First-principles data

Compound; Case; Theory; Remark; Result
TiCp(OMe)3 adsorbed on bare Cu(111); coverage 1.14 per nm², intact; r²SCAN+rVV10; -; "deformation energy of the surface 0.12 eV; deformation energy of the adsorbate 0.27 eV; interaction energy of the deformed adsorbate and surface -1.63 eV; nonlocal dispersion term of the adsorption energy -0.84 eV"
HfCl4 adsorbed on bare β-Si3N4(0001); coverage 0.67 per nm², intact; r²SCAN+rVV10; "partly dissociated, with a bond stretched by over 18%; the surface is metastable, as it has a lower form"; "deformation energy of the surface 3.24 eV; deformation energy of the adsorbate 5.23 eV; interaction energy of the deformed adsorbate and surface -14.28 eV; nonlocal dispersion term of the adsorption energy -0.67 eV; zero-point energy change on adsorption 0.07 eV; highest harmonic wavenumber of the adsorbate 541 cm-1"
BCl3 adsorbed on the bare (110) facet of Mo; molecularly adsorbed at 0.89 per nm²; r²SCAN+rVV10; at best metastable, as a reacted form is lower in r2SCAN+rVV10; "deformation energy of the surface 0.16 eV; deformation energy of the adsorbate 1.93 eV; interaction energy of the deformed adsorbate and surface -4.47 eV; nonlocal dispersion term of the adsorption energy -0.50 eV; zero-point energy change on adsorption -0.01 eV; highest harmonic wavenumber of the adsorbate 588 cm-1"
H2O2 on Si(100)(2×1) with a single OH and a single H on each dimer, the OH groups aligned on one side of the row; molecularly adsorbed at 0.85 per nm²; r²SCAN+rVV10; at best metastable, as a reacted form is lower in r2SCAN+rVV10; "deformation energy of the surface 0.09 eV; deformation energy of the adsorbate 0.02 eV; interaction energy of the deformed adsorbate and surface -0.89 eV; nonlocal dispersion term of the adsorption energy -0.16 eV; zero-point energy change on adsorption 0.06 eV; highest harmonic wavenumber of the adsorbate 3691 cm-1"
Si2H6 adsorbate on a bare m-HfO2(-111) slab; molecularly adsorbed at 0.76 per nm²; r²SCAN+rVV10; at best metastable, as a reacted form is lower in r2SCAN+rVV10; "deformation energy of the surface 0.98 eV; deformation energy of the adsorbate 1.60 eV; interaction energy of the deformed adsorbate and surface -3.71 eV; nonlocal dispersion term of the adsorption energy -0.40 eV"
Ti(NMe2)4 adsorbed on a free monolayer of MoS2; molecularly adsorbed at 0.72 per nm²; r²SCAN+rVV10; -; "deformation energy of the surface 0.00 eV; deformation energy of the adsorbate 0.04 eV; interaction energy of the deformed adsorbate and surface -0.72 eV; nonlocal dispersion term of the adsorption energy -0.57 eV"
AlMe3 adsorbed on GaN(0001), with H on three in four of the top Ga atoms; molecularly adsorbed at 0.95 per nm²; r²SCAN+rVV10; "the slab has an unscreened polarization field; a bond of the surface opens"; "deformation energy of the surface 1.17 eV; deformation energy of the adsorbate 2.05 eV; interaction energy of the deformed adsorbate and surface -4.95 eV; nonlocal dispersion term of the adsorption energy -0.48 eV"
CF2 adsorbed on the bare (110) facet of W; molecularly adsorbed at 0.88 per nm²; r²SCAN+rVV10; at best metastable, as a reacted form is lower in r2SCAN+rVV10; "deformation energy of the surface 0.12 eV; deformation energy of the adsorbate 0.40 eV; interaction energy of the deformed adsorbate and surface -3.31 eV; nonlocal dispersion term of the adsorption energy -0.26 eV; zero-point energy change on adsorption 0.03 eV; highest harmonic wavenumber of the adsorbate 903 cm-1"
SiH3(NMe2) adsorbed on hydroxylated bixbyite In2O3(111), with 3.4 bridging OH per nm²; coverage 0.56 per nm², intact; r²SCAN+rVV10; a bond of the surface opens; "deformation energy of the surface 1.71 eV; deformation energy of the adsorbate 2.56 eV; interaction energy of the deformed adsorbate and surface -5.79 eV; nonlocal dispersion term of the adsorption energy -0.51 eV"
Ru(acac)3 on hydroxylated α-Al2O3(0001) (15.3 bridging OH/nm²); molecularly adsorbed at 0.73 per nm²; r²SCAN+rVV10; -; "deformation energy of the surface 0.10 eV; deformation energy of the adsorbate 0.44 eV; interaction energy of the deformed adsorbate and surface -1.55 eV; nonlocal dispersion term of the adsorption energy -0.85 eV"
BCl3 bound to hydroxylated monoclinic ZrO2(-111), areal density of bridging OH 4.5/nm²; molecularly adsorbed at 0.75 per nm²; r²SCAN+rVV10; a bond of the surface opens; "deformation energy of the surface 0.94 eV; deformation energy of the adsorbate 2.04 eV; interaction energy of the deformed adsorbate and surface -5.65 eV; nonlocal dispersion term of the adsorption energy -0.49 eV; zero-point energy change on adsorption 0.03 eV; highest harmonic wavenumber of the adsorbate 1070 cm-1"
SiHMe3 adsorbed on TiN(111), with a full layer of O in the places of the next N, and H on one O in three; molecularly adsorbed at 1.08 per nm²; r²SCAN+rVV10; an idealized termination; "deformation energy of the surface 0.00 eV; deformation energy of the adsorbate 0.04 eV; interaction energy of the deformed adsorbate and surface -0.55 eV; nonlocal dispersion term of the adsorption energy -0.33 eV"
acetone adsorbed on amorphous SiO2 with 4.1 OH per nm²; coverage 0.69 per nm², intact; r²SCAN+rVV10; "one small patch, and a learned potential made the glass; the surface is metastable, as it has a lower form; at best metastable, as a reacted form is lower in r2SCAN+rVV10"; "deformation energy of the surface 0.22 eV; deformation energy of the adsorbate 0.02 eV; interaction energy of the deformed adsorbate and surface -1.41 eV; nonlocal dispersion term of the adsorption energy -0.27 eV"
SiH2(NMe2)2 adsorbed on bare NiSi(010), in the setting Pnma, whose b is the shortest axis; molecularly adsorbed at 0.89 per nm²; r²SCAN+rVV10; "the thin slab distorts; the surface is metastable, as it has a lower form"; "deformation energy of the surface 0.42 eV; deformation energy of the adsorbate 1.72 eV; interaction energy of the deformed adsorbate and surface -4.61 eV; nonlocal dispersion term of the adsorption energy -0.64 eV"
TaCl5 adsorbate on a clean CoSi2(111) substrate ending in a Si/Co/Si trilayer; molecularly adsorbed at 0.91 per nm²; r²SCAN+rVV10; at best metastable, as a reacted form is lower in r2SCAN+rVV10; "deformation energy of the surface 0.33 eV; deformation energy of the adsorbate 2.84 eV; interaction energy of the deformed adsorbate and surface -4.68 eV; nonlocal dispersion term of the adsorption energy -0.68 eV; zero-point energy change on adsorption 0.01 eV; highest harmonic wavenumber of the adsorbate 411 cm-1"
MoO2Cl2 on the (101) face of fluorinated anatase TiO2 with 5.2 terminal F and 5.2 bridging F per nm²; molecularly adsorbed at 0.86 per nm²; r²SCAN+rVV10; at best metastable, as a reacted form is lower in r2SCAN+rVV10; "deformation energy of the surface 0.03 eV; deformation energy of the adsorbate 0.02 eV; interaction energy of the deformed adsorbate and surface -0.50 eV; nonlocal dispersion term of the adsorption energy -0.28 eV; zero-point energy change on adsorption 0.02 eV; highest harmonic wavenumber of the adsorbate 1032 cm-1"